First-principles data

In2AlP2Sb (Imm2, orthorhombic), (010) face, 8.6 Å slab | PBE | surface energy per unit area: 0.54 J/m2
titanium tribromide, Pb_Ti in a sheet, 1 of 8 replaced | PBEsol | maximum local spin moment: 0.753 Bohr magnetons
GeSi4C (P3m1, trigonal), P_Ge, 1 of 4 replaced | PET-OMAD-S (machine-learned potential) | substitution energy: 0.97 eV
Ge3Si3N8 (C2), Al substituting for Ge (site 1 of 2), 1 in 6 | RPBE | total spin magnetic moment of the cell: 1 Bohr magnetons | maximum local spin moment: 0.130 Bohr magnetons
CdZnSe2 (P3m1), (11-20) surface, 6.2 Å film | HSE06@PBE | VBM depth below vacuum: 6.47 eV
CdCl2-type nickel iodide, 2D sheet, 1-layer | LDA (remark: not the ground state) | net magnetization: 0.67 Bohr magnetons per atom
K2Sn2CTe (P3m1, trigonal), (11-20) face, 5.7 Å slab | LDA | electronic density of states near the Fermi level (within about 0.2 eV): 0.235 states/eV per atom
TaW (Cmmm), (100) surface, 6.4 Å film | PBEsol | surface energy per unit area: 3.90 J/m2
InAlO3 (Cm, monoclinic) | SevenNet-l3i5 (machine-learned potential) | heat of formation: -2.13 eV atom⁻¹
titanium dioxide(B), (100) face, 17.6 Å slab | LDA | electron affinity (EA): 5.19 eV; vs lab value: TiO2 (phase not stated): electron affinity = 3.9 eV
Hf3Sb (P63/mmc, hexagonal) | r2SCAN (remark: doubtful: it includes the strain energy of another functional's geometry) | heat of formation: -0.25 eV atom⁻¹
HZO (I-4m2, tetragonal), (100) face, 4.0 Å slab | PBE | surface energy per unit area: 0.80 J/m2